DFT results

Ti₂La₃Ge₄N₁₁ (P4bm) by r2SCAN, on the structure from HSE06, of the electrons alone, at long wavelengths → r2SCAN refractive index 2.452, r²SCAN-calculated refractive index anisotropy Δn 0.093
Al₂Ga₂Sb₃As (P4̄m2) by r2SCAN, on the structure from r2SCANh, of the electrons alone, at long wavelengths → r2SCAN refractive index 3.450, r²SCAN-calculated refractive index anisotropy Δn 0.019